Calculated properties

the reaction Cu(P(CH3)3)(acac)* → Cu(P(CH3)3)* + acac* on Al-terminated θ-CuAl2(001) precovered with 16.4 H per nm² (1.83 nm² cell, acac: acetylacetonate) was studied in RPBE//rev-vdW-DF2 (remark: the surface itself rearranges; a bond is so stretched that an adsorbate may be little more than its pieces; the layer rearranges into a higher form than its reference, and a lower one may exist; an adsorbed state may be short-lived; it may split as it lands; may include a further rebuilding of the surface; further bonds break past the saddle; the reactant is unbound in this method, so this means little), where its forward barrier Ea,fwd, referenced to the adsorbed reactant equals 0.05 eV.

Within CCSD(T)//ωB97X-D3(BJ), the gas-phase dissociative electron attachment e⁻ + SiPhCl3 → SiCl3 + Ph⁻ (remark: not checked against measurements) is found to have an Eth (thermochemical, 0 K) of 3.33 eV.

Interstitial C in GaAl3P4 (space group P-43m) (an ordered alloy) was studied in G0W0@r2SCAN + r2SCAN relaxation energies (remark: a lower state may be missing; a charge may not be stable; not converged with the cell's size; not checked against measurements), where its (+2/+1) double donor level above the valence band equals 0.39 eV and its (-1/-2) double acceptor level above the valence band equals 2.25 eV.

Within PBEsol on rescaled r2SCAN geometries, an excess nitrogen atom in a-Ti35Al15N50 (in one cell, at the most stable site, with nearby atoms Al 1.98, Al 2.01, Ti 2.13, Ti 2.38, Ti 2.46, Ti 2.69, Ti 2.70 Å away, without zero-point energy) (remark: not checked against measurements; a learned potential made the glass) is found to have an absorption energy per atom at the most stable site relative to N2 gas of -1.92 eV.

The silicon interstitial (Si_i) in monoclinic Ga2O3 (charge state +4, free-carrier scattering neglected, defect concentration 1 × 10²⁰ cm⁻³) was studied in HSE06 (partly with r2SCAN force constants) + T-matrix and Boltzmann transport (remark: the same calculation in r2SCAN missed its lab check on dopants that give free carriers; the defect's scattering is probably a little low; the longest shear waves are probably too slow; rough, as a distortion around the defect is nearly unstable), where its mean phonon-defect scattering rate τ⁻¹ at 1 THz from the force-constant perturbation VK alone equals 250 ns⁻¹.

Substitutional arsenic on the oxygen site (AsO) in m-ZrO2 (O site with CN = 3, charge q = +5, As off-site after optimization, akin to a close interstitial–vacancy pair, carrier scattering excluded, defect conc. 1E20/cm³) was studied in HSE06 (partly with r2SCAN force constants) + T-matrix and Boltzmann transport (remark: the same calculation in r2SCAN missed its lab check on dopants that give free carriers; the defect's scattering is probably a little low; the host's anharmonic force constants fit less well than usual), where its average phonon-defect scattering rate at 1.5 THz equals 18 ns⁻¹, its average phonon-defect scattering rate at 2 THz equals 190 ns⁻¹, its average phonon-defect scattering rate at 3 THz equals 180 ns⁻¹, its average phonon-defect scattering rate at 4 THz equals 230 ns⁻¹, its average phonon-defect scattering rate at 6 THz equals 280 ns⁻¹ and its average phonon-defect scattering rate at 8 THz equals 280 ns⁻¹.

N substituting for O, with H added, near the a-Al2O3/a-InGaZnO4 interface (distance from interface 2 into the amorphous InGaZnO4: 0.6 Å) was studied in DFT (r2SCAN) (remark: one site in one model; a metastable level in HSE06; the glass itself may hold the carrier; the passivant doesn't stay bonded at the defect; includes a wider rearrangement of the stack; an unsure charge correction; the same calculation in HSE06 missed its lab check), where its Fermi level above the amorphous InGaZnO4 VBM at which charge states +6 and +5 have equal formation energy equals 0.94 eV, its Fermi level above the amorphous InGaZnO4 VBM at which charge states +5 and +4 have equal formation energy equals 0.75 eV and its Fermi level above the amorphous InGaZnO4 VBM at which charge states +4 and +3 have equal formation energy equals 1.35 eV.

Within r2SCAN+rVV10//rev-vdW-DF2, SiFN(CH3)2 adsorbed on Ni/Si-terminated NiSi(010) (axes b < a < c) (remark: the same calculation in rev-vdW-DF2 missed its lab check) is found to have a formation energy relative to CH4(g), NH3(g), SiH4(g), HF(g) and H2(g) of -1.67 eV.

Within r2SCAN+rVV10, the etch step *OH + *OH → *O + H2O(g) (H2O forming from OH and a neighbouring OH; once the site has reacted with 2 HBr) on IrO2 (110) surface, no adsorbates (1.20 nm² supercell) (remark: not checked against measurements; a better way to the gas may need less; a structure isn't fully relaxed) is found to have a desorption energy of the gaseous reaction product of 2.31 eV.

Within hybrid DFT (HSE06), Pb on Mg's site in rutile MgF2 (space group P42/mnm) (remark: spin-orbit coupling matters here, and is left out; the host's gap may be too narrow) is found to have a (+2/+1) double donor level above the valence band of 2.34 eV, a (+2/+1) double donor level below the conduction band of 7.13 eV, a (+1/0) donor level above the valence band of 2.90 eV, a (+1/0) donor level below the conduction band of 6.56 eV, a (0/-1) acceptor level above the valence band of 9.18 eV and a (0/-1) acceptor level below the conduction band of 0.29 eV.

O in-diffusion at Al/Ru-terminated RuAl(110) (5.3 oxygen adatoms per square nanometer (4 per cell), all left on the surface but the most weakly bound, which moves from its best surface site to its best buried site no deeper than 2.15 Å) was studied in RPBE + harmonic transition-state theory on rescaled rev-vdW-DF2 geometries and vibrations (remark: not checked against measurements), where its log₁₀ k (T = 200 °C, k in s⁻¹) equals -5.3, its log₁₀ k (T = 300 °C, k in s⁻¹) equals -2.0 and its log₁₀ k (T = 400 °C, k in s⁻¹) equals 0.3.

The reaction Ta-N + H2S → Ta-SH + H-N of one molecule with one Ta-N bond in a-Ta3N5 (one bond selected for low ETS, r = 2.06 Å, CN(attacked Ta) = 6 N, CN(leaving N) = 3 Ta, θ(Ta–N–Ta) = 100° and 144° relative to the bond) was studied in r2SCAN+rVV10 (remark: a learned potential made the glass; other bonds change too; the molecule falls apart with no barrier; includes a lasting rearrangement of the glass; the search may have missed a lower form), where its ZPE correction to the reaction energy (from the gas-phase molecule and pristine glass) equals 0.16 eV.

Within hybrid DFT (HSE06), H interstitial in amorphous In-Hf-Zn-O (In:Hf:Zn = 3:1:2) (Fermi energy at EC, chemical potential set by ½H2) (remark: a learned potential made the glass; not checked against measurements; some of its traps are shallow in r2SCAN, and may ionise in a larger cell) is found to have a σ(E_f) over sites, q = -1 of 0.37 eV.

Within B3LYP-D4/C-PCM with no outer waters, the aqueous [Au(C3H3O4)(H2O)3]²⁺ ion (square planar, singlet, ligand bound by 1 carboxyl O, protonated at carboxyl O; ligand, in any protonation state: malonate) is found to have an O-H bond distance (most positive H) of 0.981 Å, a zero-point energy of 379.1 kJ/mol and a coordination number of Au of 4.

Hf0.5Zr0.5O2:Mg,Ta (3.12 and 6.25 cat%, respectively) in the monoclinic P21/c phase (σ = 0, single SQS configuration, Zr15Hf14Ta2MgO64) was studied in r2SCAN+rVV10 (remark: not checked against measurements), where its mean electronic dielectric constant equals 4.76.

Within transition-state theory on r2SCAN+rVV10, one adsorbed W atom on a (111)-oriented Au substrate compressed by 3% along both in-plane directions (remark: not checked against measurements; a lower site may have been missed; the adatom is metastable, as it's lower once it enters or rearranges the surface; only a scale, as the barrier is under 3 kT) is found to have a single-path hopping rate in the most favorable direction at 25 °C of 1.5e+11 s⁻¹, a single-path hopping rate in the most favorable direction at 100 °C of 2.5e+11 s⁻¹, a single-path hopping rate in the most favorable direction at 250 °C of 4.4e+11 s⁻¹ and a single-path hopping rate in the most favorable direction at 400 °C of 6e+11 s⁻¹.

Vacancy-mediated cadmium diffusion in cubic ZrN (zirconium nitride) (space group Fm-3m) (substituting for N, as a complex with a vacant N site) was studied in DFT (r2SCAN) (remark: not checked against measurements), where its Eb(solute–vacancy), with Eb > 0 for attraction equals 0.17 eV.

A surface Zn atom (bonded to 3 O, and to C of the adsorbate; 0.3 Å above the adsorbate-free surface's top heavy atom; one of 2 alike) beside the adsorbed product of the step AlMe2* → AlMe* + Me* (earlier: AlMe3 monomer dissociates at its bond to Me) on clean wz-ZnO(10-10) surface (adsorbate coverage of 0.75 per nm²) was studied in r2SCAN on r2SCAN+rVV10 geometries (remark: the product may have lower forms), where its ground-state Bader charge of Zn equals 1.06 e, its final-state Bader charge of Zn, including the core-hole charge equals 1.64 e and its full span of initial-state Zn 2p3/2 XPS shifts within the set of like atoms (highest − lowest) equals 0.25 eV.

Within DFT (r2SCAN), an O atom (bonded to 1 In, 1 Ga and 2 Zn at 1.86 to 2.37 Å) in In-Ga-Zn oxide (amorphous, 5:1:3 metal atomic ratio) (quenched structure 6, no defects) (remark: such values missed their lab check; a learned potential made the glass) is found to have a C_Q(¹⁷O) of -3.66 MHz and an asymmetry parameter η of the electric field gradient tensor of 0.12.

An O atom (bonded to 2 In and 2 Zn; 3.38 Å from the defect) at an O vacancy with one H 3.4 Å away (charge -1; as H on metal; the missing O was bonded to 1 In, 1 Ga and 2 Zn; the metals nearest to the vacant site are In at 1.4 Å, In at 2.1 Å, In at 2.1 Å, Zn at 3.0 Å and Ga at 3.4 Å) in In-Ga-Zn oxide (amorphous, 4:2:3 metal atomic ratio) was studied in DFT (r2SCAN) (remark: such values missed their lab check; a learned potential made the glass; metals trap two of the electrons, and in HSE06 such forms are almost never as stable as charge +1), where its C_Q(¹⁷O) equals -1.89 MHz and its asymmetry parameter η of the electric field gradient tensor equals 0.81.

Within r2SCAN ΔSCF on r2SCAN+rVV10 geometries, a surface O atom (bonded to Si, and to Mg of the adsorbate; 0.3 Å below the adsorbate-free surface's top heavy atom) beside the adsorbed product of the step O-Mg(C5H5)* + O3 → O-Mg(C5H5O3)* (earlier: MgCp2 binds at O-H and loses Cp as CpH) on α-cristobalite SiO2(101) with 4.9 single silanols per nm² (coverage 0.61 per nm²) (remark: its lab check passed, but had no case like this; the product may have lower forms) is found to have a BE(O 1s) relative to E_vac of the surface prior to adsorption (single-line experimental calibration) of 535.73 eV, an O 1s BE shift from the substrate signal of -2.24 eV, an O 1s CLS in the initial-state approximation, relative to the substrate peak of -2.01 eV and a final-state relaxation term in BE(O 1s) − BE(substrate O 1s) of -0.23 eV.

Within LAK on r2SCAN geometries, a Ga atom (bonded to 4 O; 3.82 Å from the defect) at interstitial H (charge -1; as a hydroxyl; nearest metals Zn at 2.4 Å, Ga at 2.5 Å, Ga at 2.6 Å, Zn at 2.7 Å and Ga at 3.0 Å) in non-crystalline Ga-Zn oxide of metal composition Ga:Zn = 1:1 (remark: such values missed their lab check; a learned potential made the glass; metals trap two of the electrons; includes a lasting rearrangement of the glass) is found to have a ⁷¹Ga quadrupolar coupling constant C_Q of 13.9 MHz.

An arsenic–carbon defect pair (AsGa–CAs) in zinc-blende GaAs (space group F-43m) (lowest-energy configuration for each charge state) was studied in DFT (r2SCAN), where its defect relaxation volume in charge state -1 at EF = E_VBM equals -16.0 Å^3, its charge-state -1 relaxation volume, Fermi level pinned to the conduction band edge equals -33.7 Å^3, its formation energy shift per percent of tensile biaxial (001) strain, q = -1, at EF = EV equals 83 meV/%, its dE_f/dε for uniaxial stress ∥ [110] (ε > 0 in tension, q = -1, EF = E_VBM, min. over orientations) equals 33 meV/% and its max. dE_f/dε over orientations (uniaxial stress ∥ [110], tensile ε > 0, q = -1, EF = E_VBM) equals 49 meV/%.

Within DFT (r2SCAN), vacancy-mediated titanium diffusion in cubic Al (space group Fm-3m) (substituting for Al, as a complex with a vacant Al site) is found to have a Ti magnetic moment at the saddle point of 0 μB, a defect relaxation volume in the saddle-point configuration of -2.5 Å^3 and a nearest titanium-aluminum distance at the transition state of 2.62 Å.

The reaction Hf-O + CH3OH → Hf-OCH3 + H-O of one molecule with one Hf-O bond in a-HfSiO4 (one site selected for low TS energy, d(Hf–O) = 1.98 Å, ∠Hf–O–Si = 142°, attacked Hf with 6 O neighbors, leaving O with 1 Si and 1 Hf) was studied in r2SCAN+rVV10 (remark: a learned potential made the glass; other bonds change too), where its ΔZPE of the pre-reaction complex (vs. free molecule + bare glass) equals 0.13 eV.

An H atom (neighbours Ga at 1.62 Å (which has 3 O), Zn at 1.88 Å (3 O); nearest O at 2.55 and 2.72 Å) at an O vacancy holding one H (charge 0; as H on metal; the missing O was bonded to 2 Ga and 1 Zn; nearest metals Ga at 1.7 Å, Ga at 1.9 Å, Zn at 2.0 Å, Zn at 3.1 Å and Ga at 3.3 Å) in non-crystalline Ga-Zn oxide of metal composition Ga:Zn = 2:1 was studied in DFT (r2SCAN) (remark: not checked against measurements; a learned potential made the glass; it may ionize in a larger cell; this form is never the stable one in HSE06), where its A_iso(¹H) equals 99 MHz, its principal value of A(¹H) with the smallest magnitude equals 95.0 MHz, its ¹H hyperfine coupling tensor principal component (intermediate in magnitude) equals 97.0 MHz and its principal hyperfine parameter Aii of ¹H (largest in magnitude) equals 106 MHz.

Within HISS, a vacancy of Hf next to interstitial H in monoclinic HfO2 (space group P21/c) (net spin 0 μB at charge -1 and 1 μB at charge -2, in a metastable form at charge -2) (remark: a lower electronic state was found; one charge is never the lowest (negative U); one vibration describes it poorly; from an extrapolated curve; such barriers missed their lab check, and real ones can be far lower) is found to have a classical electron capture barrier at charge -1 from the configuration coordinate diagram of 0.07 eV and a Marcus barrier for electron capture in charge state -1 of 0.01 eV.

The Ti-terminated (111) surface of cubic TiN (titanium nitride) (space group Fm-3m) (assuming the surface does not reconstruct) was studied in RPBE on rescaled PBEsol geometries (remark: not checked against measurements), where its E_surf (chemical potentials midway between the pure elements' limits) equals 3.14 J m-2.

Within TASK on r2SCAN+rVV10 geometries, a short-circuited Ru(0001)/HfO2(111)/Ru(0001) capacitor with a polar Pca2_1 film (6 cation planes thick, hcp Ru strained to fit the film, abrupt single-domain model, polarization counted from cubic fluorite, with 1 O removed for each outermost cation at its top interface, polarized toward the top interface) (remark: not checked against measurements) is found to have a change in the top electron barrier on going from the stoichiometric to the off-stoichiometric interface of -0.88 eV.

outward diffusion of N at the Si-terminated tetragonal WSi2(112) surface (the most weakly bound atom of an adsorbed layer of 9.7 N atoms/nm² (8 per cell), with the others left on the surface, from its most stable site up to 2.15 Å deep to that on the surface) was studied in r2SCAN+rVV10 + harmonic transition-state theory on rescaled rev-vdW-DF2 geometries and vibrations (remark: not checked against measurements; the layer reconstructs the surface, and other reconstructions may be lower; the highest saddle may be that of a move along the surface), where its log₁₀ k (T = 200 °C, k in s⁻¹) equals 1.7, its log₁₀ k (T = 300 °C, k in s⁻¹) equals 3.7 and its log₁₀ k (T = 400 °C, k in s⁻¹) equals 5.2.

SiGe (space group F-43m) doped with 7.3×10²⁰ cm⁻³ Zn occupying 3.12% of the Si sublattice (periodically doped ordered alloy, neutral impurities, r2SCAN cell parameters from before doping, excluding SOC) was studied in TASK on r2SCAN geometries (remark: the same calculation in HSE06 missed its lab check; the band is ill-defined at some k-points; the mass is rough, as the band is strongly mixed), where its optical m* for p-type carriers equals 0.344 m₀ and its unscreened plasma energy ħω_p equals 2.42 eV.

the bimolecular oxidative-addition reaction between IrCl(CO)3(g) and SiH2Cl2(g) producing IrH(SiHCl2)Cl(CO)3(g) was studied in ωB97X-D3(BJ), where its Hirshfeld partial charge on the Ir atom of the first reactant equals 0.00 e, its bond distance d(Si–H) (reactant 2, reacting bond) equals 1.47 Å, its BO_Mayer(Si–H) of the reacting bond in reactant 2 equals 0.94 and its net atomic charge of Si in the second reactant from Hirshfeld analysis equals 0.35 e.